Computed values

Crystal	Space group	System	Method	Ionisation energy [eV]
rhombohedral HfSiC2 (11-20)	R3m	8.2 Å thick film	GGA-PBEsol	3.84
monoclinic Cd3ZnSe4 (0 1 0)	Cm	4.2 Å thick film	GGA-PBEsol	5.92